Computed values

Within B3LYP-D4/C-PCM, the second intermediate in the aqueous cleavage of the Si-O bond of Si(OH)2-O in the ring Si(OH)2O(SiH2O)3 (a cluster model of SiO2) by HF (3 further explicit waters, etchant at 1 mol/L, associative path; at this point: adduct) is found to have a Si-O distance (bond to the leaving group) of 1.955 Å, a Si-F distance (new bond) of 1.683 Å and an angle between the new bond and the bond to the leaving group of 176 degrees.

the first intermediate in the aqueous cleavage of the Si-O bond of Si(CH2SiH3)(OH)2-OSiH3 (a cluster model of a low-k film or a silane's monolayer) by HF2⁻ (3 further explicit waters, etchant at 1 mol/L, associative path; at this point: adduct) was studied in B3LYP-D4/C-PCM, where its Si-O distance (bond to the leaving group) equals 1.668 Å, its Si-F distance (new bond) equals 1.733 Å and its angle between the new bond and the bond to the leaving group equals 92 degrees.

the transition state (TS) of CH3CH2OH(g) + SiF(OSiH3)3(g) → HF(g) + Si(OSiH3)3(OCH2CH3)(g) (singlet path; second reactant: a molecular model of a fluoride; surface modeled: silica) was studied in ωB97X-D3(BJ), where its Si-O distance (forming bond) equals 1.77 Å and its Si-O Mayer bond order (forming bond) equals 0.81.

Within B3LYP-D4/C-PCM, the intermediate for Si-O bond breaking in SiO2 wet etching by aqueous F⁻ (cluster model Si(OSiH3)2(OH)-OH) (3 further explicit waters, etchant at 1 mol/L, associative path; at this point: adduct) is found to have a Si-O distance (bond to the leaving group) of 1.688 Å, a Si-F distance (new bond) of 1.767 Å and an angle between the new bond and the bond to the leaving group of 89 degrees.